{"formula": "Ti2NbN3", "sg": "Immm", "case": "biaxially strained by +0.75% in the (001) plane", "xc": "DFT (r2SCAN)", "V/N [Å³ per atom]": 10}
{"formula": "cubic perovskite CsCdF3", "case": "biaxially strained by +2% in the (001) plane", "xc": "DFT-PBEsol", "V/N [Å³ per atom]": 18}
{"formula": "Ga3AlP4", "sg": "Cm", "xc": "DFT (r2SCAN)", "V/N [Å³ per atom]": 20}
{"formula": "Fe6Co6PtNi", "sg": "P4mm", "case": "[100] axis strained uniaxially by +1.5%", "xc": "DFT-PBE", "V/N [Å³ per atom]": 12}
{"formula": "gamma′-Ni3Al", "xc": "DFT-PBE", "V/N [Å³ per atom]": 11}
{"formula": "In5AlP6", "sg": "P-4m2", "case": "-2.4% uniaxial strain along [001]", "xc": "MACE-MPA-0 (machine-learned potential)", "V/N [Å³ per atom]": 25}
{"formula": "NbWO4", "sg": "Cmmm", "case": "biaxially strained by -1.6% in the (100) plane", "xc": "DFT (LDA)", "V/N [Å³ per atom]": 11}
{"formula": "LiLaMo2O8", "sg": "I-4", "case": "external pressure of 4 GPa", "xc": "MACE-MPA-0 (machine-learned potential)", "V/N [Å³ per atom]": 13}